First-principles data

DFT-r2SCAN gives nickel at the silver position (Ni(Ag)) in Ag1 Cd1 La1 P2 [P3m1] (1 out of 9) a net spin moment of the cell of 1 μB and a largest spin moment on one atom of 0.600 μB.
r²SCAN+rVV10 gives silicon at the arsenic position (Si(As)) in As1 Mg1 Na1 O4 [I-4] (1 out of 5) a net spin moment of the cell of 1 μB and a largest spin moment on one atom of 0.211 μB.
TM gives a neutral Fe vacancy in LiFePO4 [Cmcm] (28-atom cell) (remark: doubtful: the moment doesn't fit the electron count, so bands are partly filled on this k-mesh) a net spin moment of the cell of 2.936 μB and a largest spin moment on one atom of 1.283 μB.
DFT-HSE06 predicts that a neutral indium-on-phosphorus antisite defect (In(P)) (site 1 of 4) in Al3 In1 P4 [R3m] (supercell size: 32 atoms) (remark: doubtful) has a net spin moment of the cell of 0.500 μB and a largest spin moment on one atom of 0.093 μB.
DFT-r2SCAN gives Pd substituting for Li (site 1 of 3) in beta-Li3TaO4 [C2/c] (1 in 12) a net spin moment of the cell of 1 μB and a largest spin moment on one atom of 0.729 μB.
DFT-PBEsol gives antimony at the sulfur position (Sb(S)) (site 4 of 5) in 15R-ZnS (doped with 6.67% antimony) (remark: doubtful: the moment doesn't fit the electron count, so bands are partly filled on this k-mesh) a net spin moment of the cell of 0.750 μB and a largest spin moment on one atom of 0.168 μB.
DFT-PBEsol gives Sn substituting for Ta in GdTaO4 [P2/c] (1 in 4) a net spin moment of the cell of 27 μB and a largest spin moment on one atom of 6.857 μB.
HSE06+D3(BJ) predicts that arsenic at the selenium position (As(Se)) in Hf2 Pt1 S5 Se1 [P3m1] (1 out of 4) (remark: doubtful) has a net spin moment of the cell of 0.000 μB and a largest spin moment on one atom of 0.000 μB.
DFT-PBEsol predicts that boron at the nitrogen position (B(N)) in pyrite-type SiN2 (1 out of 16) has a net spin moment of the cell of 1.904 μB.
WC gives nitrogen at the oxygen position (N(O)) (site 1 of 2) in Bi2 Cd1 O6 Pb1 [R3] (1 out of 24) a net spin moment of the cell of 1 μB and a largest spin moment on one atom of 0.661 μB.
optB88-vdW gives cobalt at the copper position (Co(Cu)) in Ca1 Cu2 O2 [I41/amd] (doped with 25% cobalt) a net spin moment of the cell of 2 μB and a largest spin moment on one atom of 1.786 μB.
r²SCAN+rVV10 predicts that hydrogen at the oxygen position (H(O)) in B2 Ba1 O6 Pb1 [R-3] (1 out of 24) has a net spin moment of the cell of 1 μB and a largest spin moment on one atom of 0.170 μB.